chlorine monofluoride (ClF) (P21/c, No. 14) was studied in r²SCAN+rVV10, where its effective mass of holes in the b direction equals 1.9 m0 and its hole mass parallel to the c-axis equals 5.4 m0. Within r²SCAN+U, Ca2CuF6 (Cmce, No. 64) is found to have a mean Bader charge on calcium atoms of 1.70 e, a mean Bader charge on copper atoms of 1.42 e and a mean Bader charge on fluorine atoms of -0.80 e. Rb3Sc2F9 (R-3c, No. 167) was studied in r²SCAN, where its energy separation ΔE to the next valence band equals 0.00 eV. Sr3In2P4 (Pnnm, No. 58) was studied in r²SCAN+rVV10, where its K/G equals 1.54, its vl equals 4.64 km/s, its S-wave velocity VS equals 2.74 km/s, its average elastic wave velocity vm equals 3.04 km/s, its TD equals 303 K and its lower limit of lattice thermal conductivity equals 0.63 W/(m·K). Within r²SCAN, NaSmS2 (R-3m, No. 166) is found to have a K/G of 1.51, a vl of 4.60 km/s, a S-wave velocity VS of 2.73 km/s, an average elastic wave velocity vm of 3.02 km/s, a TD of 313 K and a lower limit of lattice thermal conductivity of 0.68 W/(m·K). C11H9NO4 (P-1) was studied in r²SCAN+rVV10, where its electric field gradient Vzz at N equals -6.35 ×10²¹ V/m², its N-site field-gradient asymmetry parameter equals 0.13, its N quadrupolar coupling magnitude equals 3.14 MHz and its highest-frequency N NQR line equals 2.46 MHz. HfTeS4 (P2/m) was studied in r²SCAN+rVV10, where its rate of change of the band gap with pressure equals -63.4 meV/GPa, its computed derivative of the band gap with respect to ln V equals 1.67 eV, its computed aV (lowest direct gap) equals 1.71 eV and its bulk modulus B equals 26.3 GPa. C10H17N3O6 (P-1, No. 2) was studied in r²SCAN+rVV10, where its H–O nearest-neighbor distance equals 0.97 angstrom, its C–H nearest-neighbor distance equals 1.08 angstrom, its O–N nearest-neighbor distance equals 1.23 angstrom, its C–O nearest-neighbor distance equals 1.26 angstrom, its closest C–C contact distance equals 1.37 angstrom and its C–N nearest-neighbor distance equals 1.43 angstrom.